First-principles data

monoclinic BiInS<sub>2</sub> (P2<sub>1</sub>/m) by r2SCAN+rVV10 => Bader volume averaged over Bi sites 26.9 Å^3, Bader volume averaged over In sites 26.1 Å^3, Bader volume averaged over S sites 28.6 Å^3